DFT results

Q: What does DFT-HSE06 give for As substituting for O (next to 1 Cd, 1 Mg and 2 Zn) in MgCd2ZnO4 in Pm (6.25% As)?
A: The calculated occupied-unoccupied gap is 1.113 eV, the total spin moment per cell is 1 μ_B and the maximum atom-resolved spin moment is 0.344 μ_B.

Q: What does vdW-DF2 give for Al3V3N8 in R3, No. 146?
A: The calculated occupied-unoccupied gap is 0.217 eV.

Q: What does DFT-PBEsol give for a neutral V_In center (next to 2 As and 2 P) in In6PAs4Sb in Pm, No. 6 (24-atom cell)?
A: The calculated occupied-unoccupied gap is 0.000 eV.

Q: What does PBE+D3(BJ) give for TiS3 in P2_1/m, No. 11 (under -1% of biaxial strain in the (001) plane)?
A: The calculated occupied-unoccupied gap is 0.102 eV.

Q: What does DFT (LDA) give for Pb3GeSi3C5 in P3m1, No. 156?
A: The calculated occupied-unoccupied gap is 0.000 eV.

Task: estimate the RPBE result for a Fe_Si center in ordered Si0.5Ge0.5 in P-6m2, No. 187 (1 in 18).
Answer: calculated occupied-unoccupied gap 0.000 eV

Task: estimate the optB88-vdW result for a neutral V_Sb center in FeSbO4 in Cmmm, No. 65 (24-atom cell).
Answer: calculated occupied-unoccupied gap 0.000 eV

Q: What does DFT-PBEsol give for a Ti_In center in InSbNi2O6 in R3, No. 146 (1 in 4) (remark: doubtful)?
A: The calculated occupied-unoccupied gap is 0.000 eV.

Q: What does DFT-HSE06 give for a neutral Ge-on-Zr antisite (site 2 of 2) in Zr2GeSiO8 in I-4 (24-atom cell)?
A: The calculated occupied-unoccupied gap is 2.918 eV.

Q: What does DFT (LDA) give for MgHgSeTe in R3m, No. 160?
A: The calculated occupied-unoccupied gap is 0.102 eV.

Q: What does r2SCAN+rVV10 give for InAs in P3m1, No. 156?
A: The calculated occupied-unoccupied gap is 0.154 eV.

Task: estimate the DFT-r2SCAN result for P substituting for C (site 1 of 2) in graphite (C) in P63/mmc (1 in 48).
Answer: calculated occupied-unoccupied gap 0.000 eV

Q: What does PBE+D3 give for a neutral Se_Sb center (site 2 of 3) in BiSb3SeTe5 in Cm, No. 8 (30-atom cell)?
A: The calculated occupied-unoccupied gap is 0.000 eV.

Q: What does optB88-vdW give for a neutral V_Te center (next to 3 Mo) in ordered W0.5Mo0.5Te2 in P-6m2, No. 187 (24-atom cell)?
A: The calculated occupied-unoccupied gap is 0.135 eV.

Q: What does DFT-PBE give for CdZn2O3 in P3m1?
A: The calculated occupied-unoccupied gap is 0.097 eV.

Task: estimate the DFT-PBEsol result for RuNiGeSi in P21.
Answer: calculated occupied-unoccupied gap 0.000 eV